AuTe2Cl (Cmcm) by GGA-PBE (remark: doubtful) => density of states within about 0.2 eV of the Fermi level 0.103 states/eV per atom
TiPtAl2 (Fm-3m), +0.5% uniaxial strain along [110] by AM05 => density of states within about 0.2 eV of the Fermi level 0.849 states/eV per atom, mean Fermi velocity 2.472 10⁵ m/s, spin polarisation near the Fermi level 45.87 %, largest spin moment on one atom 1.275 μB
Li3Ag3PAs (P3m1) by GGA-PBEsol => density of states within about 0.2 eV of the Fermi level 0.049 states/eV per atom
tetragonal Ag3Au (P4/mmm) by r²SCAN => density of states within about 0.2 eV of the Fermi level 0.239 states/eV per atom
cubic Hg2CuSn (Fm-3m), on the lattice of Rh2CuSn by r²SCAN => density of states within about 0.2 eV of the Fermi level 0.417 states/eV per atom, mean Fermi velocity 11.35 10⁵ m/s
Zr2CS MAX phase by r²SCAN => density of states within about 0.2 eV of the Fermi level 0.198 states/eV per atom
monoclinic ZrTi3Si4 (Pm), -3% uniaxial strain along [010], other dimensions held by GGA-PBE => density of states within about 0.2 eV of the Fermi level 0.319 states/eV per atom, energy relative to the unstrained cell 13.14 meV/atom, uniaxial stress, positive in tension -8.379 GPa
layered perovskite Sr2MoO4, at 2 GPa by DFT-LDA => density of states within about 0.2 eV of the Fermi level 0.344 states/eV per atom
PbSiSe2Te, sheet by r²SCAN => density of states within about 0.2 eV of the Fermi level 0.267 states/eV per atom
hexagonal InVP2I2 (P-6m2), +0.5% biaxial strain in the (0001) plane by MS2 => density of states within about 0.2 eV of the Fermi level 0.396 states/eV per atom
rhombohedral Li2Sn2C3 (R3m) by r2SCAN+rVV10 => density of states within about 0.2 eV of the Fermi level 0.302 states/eV per atom
tetragonal FeNiHgPb (P4mm) by GGA-PBEsol => density of states within about 0.2 eV of the Fermi level 0.844 states/eV per atom, mean Fermi velocity 2.757 10⁵ m/s, spin polarisation near the Fermi level -58.49 %, largest spin moment on one atom 2.629 μB
FeCuSi2 (Pmn21) by GGA-PBE => density of states within about 0.2 eV of the Fermi level 0.274 states/eV per atom, spin polarisation near the Fermi level 40.44 %, largest spin moment on one atom 1.004 μB
tetragonal CaHfNi2C2 (P-4m2), -1% biaxial strain in the (001) plane by DFT-LDA => density of states within about 0.2 eV of the Fermi level 0.432 states/eV per atom, energy relative to the unstrained cell 3.755 meV/atom, mean in-plane stress, positive in tension -4.414 GPa
Sn2PbSi (Pmm2), +1.5% biaxial strain in the (001) plane, other dimensions held by DFT-LDA (remark: doubtful) => density of states within about 0.2 eV of the Fermi level 0.065 states/eV per atom
monoclinic Ga4SeTe5 (Cm), on the lattice of Sb4SeTe5 by rVV10 (remark: doubtful) => density of states within about 0.2 eV of the Fermi level 0.442 states/eV per atom
Hf3MoSi4 (Pm) by GGA-PBE => density of states within about 0.2 eV of the Fermi level 0.490 states/eV per atom, spin polarisation near the Fermi level 8.67 %, largest spin moment on one atom 0.435 μB
orthorhombic TiMoSi4 (F222) by DFT-LDA => density of states within about 0.2 eV of the Fermi level 0.366 states/eV per atom
orthorhombic InSbPAs (Pmm2) by GGA-PBEsol => density of states within about 0.2 eV of the Fermi level 0.282 states/eV per atom
rhombohedral Pb5C4Ge (R3m) by DFT-LDA => density of states within about 0.2 eV of the Fermi level 0.167 states/eV per atom
rhombohedral In4P2NSb (R3m), +1% biaxial strain in the (0001) plane, other dimensions held by r²SCAN => density of states within about 0.2 eV of the Fermi level 0.105 states/eV per atom, energy relative to the unstrained cell 1.974 meV/atom, mean in-plane stress, positive in tension 1.393 GPa
rhombohedral InGaAs2 (R-3m), on the lattice of InGaTe2 by GGA-PBE => density of states within about 0.2 eV of the Fermi level 0.773 states/eV per atom, mean Fermi velocity 6.113 10⁵ m/s
rhombohedral WMoN (R3m) by r²SCAN => density of states within about 0.2 eV of the Fermi level 0.522 states/eV per atom, mean Fermi velocity 4.008 10⁵ m/s
orthorhombic ZrTaGe2 (Pmm2), -1.6% uniaxial strain along [010] by WC => density of states within about 0.2 eV of the Fermi level 0.534 states/eV per atom